[r²SCAN on HSE06 geometries] wurtzite AlN (P6_3mc), C_N-Zr_Al pair, charge +1, spin 1/2, about C3v symmetry, nucleus: Al with 4 N at 1.89 Å, 4.26 Å from the atom with the most spin, mean of 6 alike: ²⁷Al nuclear quadrupole coupling constant (NQCC) = 1.09 MHz, site spin magnetisation (Voronoi-cell integration) = 0.002 electrons